DFT results

We ran ωB97M-V/C-PCM//B3LYP-D4 on H3PO4-mediated Si–O bond scission in the SiO2 model cluster Si(OSiH3)(OH)2-OSiH3 in water (3 additional explicit water molecules, 1 M etchant, associative mechanism) (remark: this method missed its lab check) and found that its free energy of activation ΔG_act (25 °C, max. rise from reactants or any prior minimum) is 69.9 kJ/mol and its log10 of the per-bond transition state theory rate in s⁻¹ at 25 °C in 1 M etchant is 0.5. When a surface O atom (bonded to 3 Ti, and to B of the adsorbate; level with the adsorbate-free surface's top heavy atom) beside intact adsorbed BF3 on (111)-oriented TiN with O on every N site of the next growth layer and H attached to one of every three such O atoms (surface concentration Γ = 1.08 nm⁻²) is calculated with r2SCAN ΔSCF on r2SCAN+rVV10 geometries (remark: its lab check passed, but had no case like this; an idealized termination), the O 1s BE (vs. EF, one-point calibration to experiment) is 531.46 eV. We ran HSE06 hybrid DFT on Ta2Si (space group I4/mcm) (remark: not checked against measurements) and found that its ballistic conductance per unit area across the (001) plane is 0.507 ×10¹⁵ S/m², its ballistic conductance per unit area across the (100) plane is 0.412 ×10¹⁵ S/m², its ballistic conductance per unit area across the (110) plane is 0.419 ×10¹⁵ S/m², its ballistic conductance per unit area across the (101) plane is 0.466 ×10¹⁵ S/m², its ballistic conductance per unit area across the (111) plane is 0.470 ×10¹⁵ S/m² and its direction-averaged specific Sharvin conductance is 0.454 ×10¹⁵ S/m². When an O–Sn defect pair (O_i–Sn_Si) in alpha-quartz SiO2 (charge 0, C1 symmetry, local vibrational mode: the only one, in a phonon gap) is calculated with RPBE at r2SCAN's lattice (remark: its lab check passed, but had no case like this), the mode frequency (harmonic) is 886 cm-1. When the reaction Ga* + 3 F* + C2H6(g) → Ga vacancy + GaF2(C2H5)(g) + HF(g) at a top Ga atom (originally bonded to 3 F and 2 O) on F-terminated β-Ga2O3(010) (11.6 F/nm²) (cell area 1.37 nm²) is calculated with r2SCAN+rVV10 (remark: this method missed its lab check on which materials etch; the surface is metastable, as it has a lower form), the net reaction energy per atom removed is 5.56 eV. When the gas-phase ion-pair formation e⁻ + AlMe3(thf) → AlMe2(thf)⁺ + CH3⁻ + e⁻ (thf: tetrahydrofuran) is calculated with PBE0-D3(BJ)//ωB97X-D3(BJ) (remark: not checked against measurements), the 0 K thermochemical threshold energy is 8.13 eV. When a Ga atom (bonded to 5 O at 1.84 to 2.03 Å) in amorphous In-Ga-Zn oxide (In:Ga:Zn = 1:4:1) (defect-free, quenched sample 1) is calculated with r2SCAN meta-GGA (remark: such values missed their lab check; a learned potential made the glass), the ⁷¹Ga quadrupole coupling C_Q (eQV_zz/h) is -20.5 MHz and the asymmetry parameter of the nuclear quadrupole interaction is 0.28. We ran rev-vdW-DF2//r2SCAN+rVV10 on the reaction Al(CO)* + 3 F* → AlF3(CO)(g) at the added Al atom (originally bonded to 5 F) on α-AlF3(01-12) with one added AlF3 unit (1.92 nm² cell) (remark: not checked against measurements; a state may be metastable) and found that its E_des of the etch product is 2.22 eV. We ran HSE06 hybrid DFT on an As vacancy near the interface of Al2O3 on cation-terminated In0.5Ga0.5As(001) (4.8 Å into the In0.5Ga0.5As from interface 2, the lower cation-terminated (001) face of In0.5Ga0.5As against Al2O3, at a site bonded to 2 Ga + 2 In) (remark: one site in one model; one charge is only metastable; the defect moves or rebonds away from this site; not converged with the cell's size; this method missed its lab check) and found that its Et − Ev (-1/-3), In0.5Ga0.5As is 1.11 eV, its energy from the -1/-3 defect transition level up to the In0.5Ga0.5As CBM is -0.59 eV, its Et − Ev (-1/-3), a-Al2O3 is 3.01 eV and its E_CBM(a-Al2O3) − ε(-1/-3) is 2.42 eV. We ran PBE0-D3(BJ) on the gas-phase reaction Cr(CO)5(OH2) → Cr(CO)5 + H2O (remark: a structure keeps a stray imaginary mode) and found that its length of the Cr-O bond to the dissociating ligand before dissociation is 2.221 Å, its Σ(Wiberg-Mayer bond orders) to the leaving ligand is 0.19, its relaxed stretching force constant of the bond being broken is 73 N/m, its atoms-in-molecules (AIM) charge on the leaving ligand in the reactant is 0.06 e and its electronic dissociation energy with fragments kept at their geometries in the reactant is 81 kJ/mol. When a H–O defect pair (H_i–O_N) in Si2N2O (space group Cmc2_1) (charge +1, spin 1/2, about C1 symmetry, nucleus: N with 3 Si at 1.72 to 1.73 Å, 2.52 Å from the atom with the most spin) is calculated with DD-PBE0 on HSE06 geometries (remark: this charge is never the stable one), the ¹⁴N Fermi contact hyperfine constant is 6.55 MHz, the ¹⁴N dipolar HFCC A_dip (A∥ = A_iso + 2A_dip) is 2.05 MHz, the quadrupolar coupling constant CQ for nitrogen-14 is -2.22 MHz and the ∫(ρ↑ − ρ↓) dV over the atom's Voronoi cell is 0.033 electrons. We ran optB88-vdW//rev-vdW-DF2 on the reaction Al(acac)Cl* → AlCl* + acac* on Al-terminated RuAl(100) (acac: acetylacetonate) (remark: the same calculation in rev-vdW-DF2 missed its lab check) and found that its ETS − EIS, with the adsorbed reactant as initial state is 1.87 eV. We ran DFT (PBEsol) on wurtzite AlN with Y on 16.7% of the cation sites (stress-free, one quasi-random Al40Y8N48 cell) (remark: the same calculation in r2SCAN+rVV10 missed its lab check) and found that its kt² is 11.3 %. When Pt(CH3)2 + NH3 → PtH(CH3)2(NH2) (gas phase, oxidative addition) is calculated with ωB97M-V//ωB97X-D3(BJ), the Eckart tunneling correction factor for the highest transition state at 100 °C is 1.8, the Eckart tunneling correction factor for the highest transition state at 200 °C is 1.4, the Eckart tunneling correction factor for the highest transition state at 300 °C is 1.3 and the Eckart tunneling correction factor for the highest transition state at 400 °C is 1.2. We ran r2SCAN + T-matrix and Boltzmann transport on the O vacancy in GaInZnO4 (space group R3m) (direction-averaged, neutral defects on Ga1In3-coordinated oxygen sites of the ordered structure) (remark: this method missed its lab check; the real, disordered material conducts heat much less well; a lower structure may have been missed; this charge state may not be the stable one) and found that its κL at room temperature with 1 × 10¹⁷ defects/cm³ is 24.7 W/mK, its 300 K lattice thermal conductivity at a defect density of 1E18 cm-3 is 24.6 W/mK, its lattice thermal conductivity at room temperature for a defect concentration of 1 × 10¹⁹ cm⁻³ is 23.3 W/mK, its κ_latt(300 K) at a defect concentration of 1×10²⁰ cm⁻³ is 17.9 W/mK and its phononic thermal conductivity at room temperature with 1 × 10²¹ defects per cubic centimetre is 9.53 W/mK. When the gas-phase dissociation Ru(allyl)Cl(CO)3⁺ → Ru(allyl)(CO)3⁺ + Cl is calculated with ωB97M-V//ωB97X-D3(BJ) (remark: not checked against measurements), the dissociation energy at 0 K is 1.75 eV.